DFT results

With optB88-vdW, we obtain for a neutral sulfur-on-tungsten antisite in 2H-WS2 (space group P63/mmc, no. 194) (in the tungsten-rich limit, using a cell of 24 atoms) (remark: doubtful: it includes the strain energy of another functional's geometry) a formation enthalpy of 7.45 eV.
Calculations on S2 Se1 Zn3 (space group Imm2, no. 44) with CHGNet 0.3.0 (machine-learned potential) yield a volume per atom of 21.2 Å³/atom.
With DFT (r2SCAN), we obtain for the (10-10) surface of Cu2GaAlO4 (copper gallium aluminum oxide) (space group P-3m1, no. 164) (7.6 Å thick) (remark: doubtful: it includes the strain energy of another functional's geometry) a surface energy of 1.02 J/m2.
With HSEsol, we obtain for Al3 As1 N1 P1(11-20) (space group P3m1, no. 156) (7.3 Å thick) a theoretical band gap of 2.05 eV.